First-principles data

| Formula | Space group | Method | Remark | Energy relative to the P1 structure [meV/atom] |
|---|---|---|---|---|
| alpha-cristobalite silicon(IV) oxide | P4_12_12, #92 | DFT (r2SCAN) | doubtful: it includes the strain energy of another functional's geometry | -45.24 |